DFT results

Compound; Symmetry; Theory; ZT_max (n-type, T = 900 K, κ_ph scaled from 300 K)
tetragonal copper zinc oxide (Cu2ZnO4); I4_1/amd; derived from AMSET without the carriers' screening of phonons (r2SCAN's bands fitted to HSE06's, with spin-orbit coupling), and from the phonons' Boltzmann equation (r2SCAN+U); 0.27